acetone adsorbed on Ru(0001), with a full layer of H in fcc hollows, coverage 0.99 × 10¹⁴ cm⁻², molecular state
functional: r2SCAN+rVV10
remark: at best metastable, as a reacted form is lower in r2SCAN+rVV10
d_min(O_ads···Ru_surf), nonbonded: 3.35 Å